Simulation summary

gas-phase reaction Rh(OAc)3 + NH3 → Rh(NH2)(OAc)2 + AcOH; ωB97M(2)//PBE0-D3(BJ) (remark: not checked against measurements); reaction enthalpy at 298 K: 105.2 kJ/mol
gas-phase reaction Al(N(CH3)2)2Cl → Al(N(CH3)2)(CH3N)Cl + CH3; rev-vdW-DF2//PBE0-D3(BJ) (remark: not checked against measurements); reaction enthalpy at 298 K: 357.2 kJ/mol
exchange reaction SiH3N(CH3)2(g) + BH3(g) → SiH4(g) + BH2N(CH3)2(g); PW6B95-D3(BJ)//ωB97X-D3(BJ) (remark: not checked against measurements); reaction enthalpy at 298 K: -129.0 kJ/mol
gas-phase reaction MoOF3 → MoOF2 + F; optB88-vdW//PBE0-D3(BJ); reaction enthalpy at 298 K: 492.4 kJ/mol
gas-phase reaction Sb(vinyl)3 → SbH(vinyl)2 + C2H2; CCSD(T)//PBE0-D3(BJ) (remark: not checked against measurements); reaction enthalpy at 298 K: 155.0 kJ/mol
gas-phase reaction GeH3(NiPr2) → GeH2 + HNiPr2; ωB97M(2)//PBE0-D3(BJ) (remark: not checked against measurements); reaction enthalpy at 298 K: 141.7 kJ/mol
gas-phase reaction SiMe(NMe2)3 → SiHMe(NMe2)2 + MeN=CH2; ωB97M(2)//PBE0-D3(BJ) (remark: not checked against measurements); reaction enthalpy at 298 K: 162.7 kJ/mol
gas-phase reaction Pt(CH3)2(cod) → Pt(cod) + C2H6, cod: 1,5-cyclooctadiene; rev-vdW-DF2//PBE0-D3(BJ) (remark: not checked against measurements); reaction enthalpy at 298 K: 179.2 kJ/mol
gas-phase reaction Rh(allyl)(chd) + NH3 → Rh(NH2)(chd) + propene, chd: 1,3-cyclohexadiene; r2SCAN-D4//PBE0-D3(BJ) (remark: not checked against measurements); reaction enthalpy at 298 K: 74.9 kJ/mol
gas-phase reaction Ta(tBu)F4 → TaHF4 + Me2C=CH2; ωB97M(2)//PBE0-D3(BJ) (remark: not checked against measurements); reaction enthalpy at 298 K: 122.1 kJ/mol
gas-phase reaction TaCl4(NEtMe) → TaCl4(NHMe) + C2H4; PBE0-D3(BJ) (remark: not checked against measurements); reaction enthalpy at 298 K: 98.5 kJ/mol; reaction entropy at 298 K and 1 bar: 168 J/(mol K)
gas-phase reaction InH2(NHtBu) → InH2(NH2) + Me2C=CH2; ωB97M(2)//PBE0-D3(BJ) (remark: not checked against measurements); reaction enthalpy at 298 K: 65.4 kJ/mol
the gas-phase oxygen transfer Ni(CO)3 + N2O → NiO(CO)3 + N2; r2SCAN-D4//ωB97X-D3(BJ) (remark: the same calculation in ωB97M-V missed its lab check on transition metals' reaction enthalpies; a species has a lower, rearranged form); reaction enthalpy at 298 K: 5.7 kJ/mol
gas-phase ligand exchange SiHCl3 + Al(N(CH3)2)3 → SiCl3N(CH3)2 + AlH(N(CH3)2)2; r2SCAN-D4//ωB97X-D3(BJ) (remark: not checked against measurements); reaction enthalpy at 298 K: 3.0 kJ/mol
gas-phase reaction Ni(Me-amd)2 → Ni(CH3NCNCH3)(Me-amd) + CH3, Me-amd: N,N'-dimethylacetamidinate; CCSD(T)//PBE0-D3(BJ) (remark: not checked against measurements); reaction enthalpy at 298 K: 344.0 kJ/mol
gas-phase reaction WCl6 + NH3 → WCl5(NH2) + HCl; ωB97M-V//PBE0-D3(BJ) (remark: not checked against measurements); reaction enthalpy at 298 K: -5.6 kJ/mol; Gibbs energy of reaction at 298 K and 1 bar: -10 kJ/mol; Gibbs energy of reaction at 500 K and 1 bar: -13 kJ/mol; Gibbs energy of reaction at 700 K and 1 bar: -17 kJ/mol
gas-phase reaction Sr(C5Me5)2 + HF → Sr(C5Me5)F + C5Me5H; ωB97M-V//PBE0-D3(BJ) (remark: not checked against measurements); reaction enthalpy at 298 K: -25.4 kJ/mol; Gibbs energy of reaction at 298 K and 1 bar: -35 kJ/mol; Gibbs energy of reaction at 500 K and 1 bar: -44 kJ/mol; Gibbs energy of reaction at 700 K and 1 bar: -53 kJ/mol
exchange reaction Ga(CH3)3(g) + Al(CH3)2Cl(g) → Ga(CH3)2Cl(g) + Al(CH3)3(g); r2SCAN-D4//ωB97X-D3(BJ) (remark: not checked against measurements); reaction enthalpy at 298 K: 21.4 kJ/mol
gas-phase reaction IrF4 → IrF3 + F; ωB97M(2)//PBE0-D3(BJ) (remark: not checked against measurements); reaction enthalpy at 298 K: 375.8 kJ/mol
gas-phase reaction Si2Cl6 + H2O → Si(SiCl3)Cl2(OH) + HCl; PBE0-D3(BJ); reaction enthalpy at 298 K: -7.8 kJ/mol; reaction entropy at 298 K and 1 bar: 14 J/(mol K)
gas-phase reaction Nb(NtBu)(OiPr)3 → Nb(NtBu)(OH)(OiPr)2 + propene; ωB97M-V//PBE0-D3(BJ) (remark: not checked against measurements); reaction enthalpy at 298 K: 77.1 kJ/mol; Gibbs energy of reaction at 298 K and 1 bar: 14 kJ/mol; Gibbs energy of reaction at 500 K and 1 bar: -30 kJ/mol; Gibbs energy of reaction at 700 K and 1 bar: -75 kJ/mol
the gas-phase reaction Mo(cyclo[CH2CHCHCHCHCHCH])(CO)2 + C6H5OH → MoH(cyclo[CH2CHCHCHCHCHCH])(OC6H5)(CO)2, second reactant: a molecular model of a phenolic hydroxyl; surface modeled: an oxidised carbon mask, or a resist; r2SCAN-D4//ωB97X-D3(BJ) (remark: not checked against measurements; a species has a lower, rearranged form); reaction enthalpy at 298 K: -63.0 kJ/mol
gas-phase reaction Rh(thd)(cod) + H2 → RhH(cod) + Hthd, cod: 1,5-cyclooctadiene, thd: 2,2,6,6-tetramethyl-3,5-heptanedionato; r2SCAN-D4//PBE0-D3(BJ) (remark: not checked against measurements); reaction enthalpy at 298 K: 183.1 kJ/mol
gas-phase reaction BH2OCH(CH2N(CH3)2)(CH3) → BH2OCHCH2N(CH3)2 + CH3; r2SCAN+rVV10//PBE0-D3(BJ) (remark: not checked against measurements); reaction enthalpy at 298 K: 312.4 kJ/mol
gas-phase reaction Al(CH3)2Cp → Al(cyclo[CCHCHCHCH])(CH3) + CH4; r2SCAN+rVV10//PBE0-D3(BJ) (remark: not checked against measurements); reaction enthalpy at 298 K: 203.6 kJ/mol
gas-phase reaction SiH3OCH3 → SiH3O + CH3; CCSD(T)//PBE0-D3(BJ) (remark: not checked against measurements); reaction enthalpy at 298 K: 389.9 kJ/mol
gas-phase abstraction MoH2Cp2 + H → MoHCp2 + H2; PW6B95-D3(BJ)//ωB97X-D3(BJ) (remark: the same calculation in ωB97M-V missed its lab check on transition metals' reaction enthalpies); reaction enthalpy at 298 K: -152.2 kJ/mol
gas-phase reaction Cd(OtBu)2 → Cd(OH)(OtBu) + Me2C=CH2; PBE0-D3(BJ) (remark: not checked against measurements); reaction enthalpy at 298 K: 66.9 kJ/mol; reaction entropy at 298 K and 1 bar: 193 J/(mol K)
gas-phase reaction Rh(EtCp)(chd) → Rh(cyclo[CH2CHCHCHCHCH])(EtCp) + H, chd: 1,3-cyclohexadiene; r2SCAN-D4//PBE0-D3(BJ) (remark: not checked against measurements); reaction enthalpy at 298 K: 328.1 kJ/mol
gas-phase reaction Al(CH3CH(CH3)O)Cl2 → Al(CH3CH(CH2)O)Cl + HCl; PBE0-D3(BJ) (remark: not checked against measurements); reaction enthalpy at 298 K: 242.4 kJ/mol; reaction entropy at 298 K and 1 bar: 136 J/(mol K)
gas-phase reaction AlH2(MeCp) → AlH + cyclo[C(CH3)CHCH2CHCH]; CCSD(T)//PBE0-D3(BJ) (remark: not checked against measurements); reaction enthalpy at 298 K: 191.7 kJ/mol
the gas-phase reaction Si(OMe)3(O2CH) → SiH(OMe)3 + CO2; ωB97M(2)//PBE0-D3(BJ) (remark: not checked against measurements); reaction enthalpy at 298 K: 79.0 kJ/mol